When a free-standing (001) film of 6 cation layers cut from monoclinic (P21/c) HfO2 (2×1 cell, bare, doped with 1 Al for Hf and 1 F for O per 53 Å² cell, dopants in the outermost cation layer) is calculated with r2SCAN+rVV10 (remark: not checked against measurements; includes a lasting rearrangement of the host), the mean Δ bond vector, doped vs undoped, in cation layer 1 from the dopant-side face is 0.46 angstrom, the mean Δ bond vector, doped vs undoped, in cation layer 2 from the dopant-side face is 0.19 angstrom, the mean Δ bond vector, doped vs undoped, in cation layer 3 from the dopant-side face is 0.05 angstrom, the mean Δ bond vector, doped vs undoped, in cation layer 4 from the dopant-side face is 0.02 angstrom, the mean Δ bond vector, doped vs undoped, in cation layer 5 from the dopant-side face is 0.01 angstrom and the mean Δ bond vector, doped vs undoped, in cation layer 6 from the dopant-side face is 0.01 angstrom.
We ran r²SCAN on a Ga atom (bonded to 4 O; 3.82 Å from the defect) at an O vacancy (charge 0; the missing O was bonded to 1 In and 2 Ga; nearest metals Ga at 1.5 Å, In at 1.5 Å, Ga at 2.5 Å, Ga at 3.3 Å and In at 3.4 Å) in amorphous In-Ga-O with In:Ga = 1:2 (remark: not checked against measurements; a learned potential made the glass; with the core hole its sign may differ) and found that its initial-state gallium 1s core-electron binding energy minus its mean value in the film without defects is -0.06 eV and its Ga 1s BE shift (initial state only, same atom, defective minus pristine) is 0.07 eV.
We ran DFT-LDA on Lu-doped antipolar orthorhombic Pbca ZrO2 with 6.25% Lu on the cation sites and 1.56% charge-compensating O vacancies on the O sites (εxx = εyy = +2% referred to the polar phase's (001) plane, this phase's own lowest-energy orientation, one SQS realization, Zr30Lu2O63) (remark: not checked against measurements) and found that its smallest pseudocubic lattice constant is 4.918 angstrom, its second-longest pseudocubic lattice parameter is 5.127 angstrom and its pseudocubic long-axis length is 5.320 angstrom.
When K on Si's site in 4H-SiC [P63mc] (4H polytype, quasi-cubic (k) Si site, charge +1, 2 unpaired electrons, no free-carrier scattering, averaged over directions) is calculated with PBEsol (partly with r2SCAN force constants) + T-matrix and Boltzmann transport (remark: the same calculation in r2SCAN missed its lab check on dopants that give free carriers; the defect's scattering is probably a little low; leaves out scattering by the defect's spin or reorientation; from a small supercell, whose images affect the defect strongly), the defect density threshold for 10% suppression of κph at T = 300 K is 1.1e+18 per cm³ and the defect density threshold for 50% suppression of κph at T = 300 K is 2.4e+19 per cm³.